{"compound": "gallium arsenide (GaAs)", "space_group": "F-43m", "system": "Fe replacing Ga at the coherent twin interface with (111) twin plane, rotational twin, q = 0, referenced to the corresponding bulk site", "method": "PBEsol on rescaled r2SCAN geometries (VASP)", "remark": "not checked against measurements", "segregation energy E_seg (negative if favourable) in locally hexagonal stacking, 1.2 Å from the fault centre on the anion-face side [eV]": -0.031, "E_seg (cubic stacking, 2.0 Å from the fault midplane toward the cation face) [eV]": -0.004}
{"compound": "gallium phosphide (GaP)", "space_group": "F-43m", "system": "Ca substituting for Ga at the (110) antiphase boundary, boundary with a lateral offset from the ideal structure, -1 charge state, energy at its bulk site set to zero", "method": "r2SCAN (VASP)", "remark": "not checked against measurements; the reference site may not be converged", "segregation energy at a site with 3 phosphorus and 1 gallium neighbours, 0.9 Å from the fault centre [eV]": 0.374, "relative energy of the site adjacent to 4 phosphorus atoms at a distance of 2.9 Å from the middle of the fault [eV]": -0.354, "relative energy of the site adjacent to 4 phosphorus atoms at a distance of 4.9 Å from the middle of the fault [eV]": 0.026, "relative energy of the site adjacent to 4 phosphorus atoms at a distance of 6.8 Å from the middle of the fault [eV]": -0.199}
{"compound": "Ge", "space_group": "Fd-3m", "system": "Al on Ge's site at the coherent twin boundary on (111), charge -1, relative to its site in the bulk", "method": "HSE06 on r2SCAN geometries (VASP)", "remark": "not checked against measurements", "E_site at d = 1.2 Å from the fault center (hexagonal layer) [eV]": 0.005, "segregation energy in a cubic-stacked layer 2.1 Å from the fault centre [eV]": 0.006, "segregation energy in a cubic-stacked layer 4.5 Å from the fault centre [eV]": -0.002}
{"compound": "CdSe", "space_group": "P63mc", "system": "Be on Cd's site at the I2 stacking fault on (0001), charge 0, relative to its site in the bulk", "method": "r2SCAN (VASP)", "remark": "not checked against measurements", "E_seg (cubic stacking, 0.4 Å from the fault midplane toward the cation face) [eV]": -0.009, "relative defect energy ΔE at a cubic (k) site 3.1 Å from the fault mid-plane towards the anion-polar face [eV]": -0.019, "E_site at d = 4.0 Å from the fault center (cation-face side, hexagonal layer) [eV]": 0.007, "E_site at d = 11.1 Å from the fault center (cation-face side, hexagonal layer) [eV]": 0.000}
{"compound": "aluminum antimonide (AlSb)", "space_group": "F-43m", "system": "P substituting for Sb at an intrinsic stacking fault (ISF) on (111), 0 charge state, referenced to the corresponding site in the bulk", "method": "r2SCAN (VASP)", "remark": "not checked against measurements", "segregation energy E_seg (negative if favourable) in locally hexagonal stacking, 0.5 Å from the fault centre on the anion-face side [eV]": 0.026, "E_site at d = 3.1 Å from the fault center (cation-face side, hexagonal layer) [eV]": 0.022, "relative defect energy ΔE at a cubic (k) site 4.0 Å from the fault mid-plane towards the anion-polar face [eV]": 0.008, "relative defect energy ΔE at a cubic (k) site 11.2 Å from the fault mid-plane towards the anion-polar face [eV]": 0.000}
{"compound": "Al", "space_group": "Fm-3m", "system": "La replacing Al at the coherent twin interface with (111) twin plane, relative to the bulk site", "method": "RPBE on rescaled r2SCAN geometries (VASP)", "remark": "not checked against measurements; the reference site may not be converged", "E_site at d = 0.0 Å from the fault center (hexagonal layer) [eV]": -0.159, "segregation energy in a cubic-stacked layer 2.3 Å from the fault centre [eV]": -0.156}
{"compound": "Au", "space_group": "Fm-3m", "system": "Zn substituting for Au at an intrinsic stacking fault (ISF) on (111), relative to the bulk site", "method": "PBEsol on rescaled r2SCAN geometries (VASP)", "remark": "not checked against measurements", "E_site at d = 1.2 Å from the fault center (hexagonal layer) [eV]": -0.027, "segregation energy in a cubic-stacked layer 3.6 Å from the fault centre [eV]": -0.016}
{"compound": "indium arsenide (InAs)", "space_group": "F-43m", "system": "N substituting for As at an intrinsic stacking fault (ISF) on (111), 0 charge state, referenced to the corresponding site in the bulk", "method": "HSE06 on r2SCAN geometries (VASP)", "remark": "not checked against measurements", "segregation energy E_seg (negative if favourable) in locally hexagonal stacking, 0.4 Å from the fault centre on the anion-face side [eV]": -0.007, "E_site at d = 3.1 Å from the fault center (cation-face side, hexagonal layer) [eV]": -0.010}
{"compound": "SiC", "space_group": "P63mc", "system": "hafnium occupying the silicon site at a fault with the (4,1) stacking sequence on the (0001) plane, 4H phase, Zhdanov symbol read toward the Si-terminated face, defect charge 0, with respect to its quasi-cubic bulk site", "method": "HSE06 on r2SCAN geometries (VASP)", "remark": "not checked against measurements", "E_seg (cubic stacking, 0.3 Å from the fault midplane toward the cation face) [eV]": 0.204, "relative defect energy ΔE at a cubic (k) site 2.2 Å from the fault mid-plane towards the anion-polar face [eV]": 0.214, "relative defect energy ΔE at a cubic (k) site 4.7 Å from the fault mid-plane towards the anion-polar face [eV]": 0.010}
{"compound": "Si", "space_group": "Fd-3m", "system": "Bi replacing Si at the coherent twin interface with (111) twin plane, charge state 0, carrier included as in heavily doped material, relative to the bulk site", "method": "PBEsol on rescaled r2SCAN geometries (VASP)", "remark": "not checked against measurements", "E_site at d = 1.2 Å from the fault center (hexagonal layer) [eV]": -0.052, "segregation energy in a cubic-stacked layer 2.0 Å from the fault centre [eV]": -0.045}
{"compound": "Ag", "space_group": "Fm-3m", "system": "Zr substituting for Ag at an intrinsic stacking fault (ISF) on (111), relative to the bulk site", "method": "PBEsol on rescaled r2SCAN geometries (VASP)", "remark": "not checked against measurements", "E_site at d = 1.2 Å from the fault center (hexagonal layer) [eV]": 0.031, "segregation energy in a cubic-stacked layer 3.6 Å from the fault centre [eV]": 0.004}
{"compound": "Ru", "space_group": "Fm-3m", "system": "Pb substituting for Ru at an intrinsic stacking fault (ISF) on (111), relative to the bulk site", "method": "RPBE on rescaled r2SCAN geometries (VASP)", "remark": "not checked against measurements; the reference site may not be converged", "E_site at d = 1.1 Å from the fault center (hexagonal layer) [eV]": 0.964, "segregation energy in a cubic-stacked layer 3.2 Å from the fault centre [eV]": 0.269, "segregation energy in a cubic-stacked layer 5.4 Å from the fault centre [eV]": -0.068}